Calculated properties

Formula, Symmetry, Theory, E_form [eV per atom]
cesium indium selenide CsInSe, Cmcm, DFT-r2SCAN, -1.0
K3NaFeWO8, P3m1, r²SCAN+U, -1.8
PtBr2F2, P21/c, rev-vdW-DF2, -0.8
rubidium neodymium sulfide RbNdS2, P6_3mc, DFT-r2SCAN, -2.1
yttrium boride YB, Cmcm, DFT-r2SCAN, -0.5
Ba2CeN2, C2/m, r²SCAN+rVV10, -1.0
SrAu2BiSb, P21/m, r²SCAN+rVV10, -0.6
LiGdMg2B8F32, C2/m, r²SCAN+rVV10, -3.3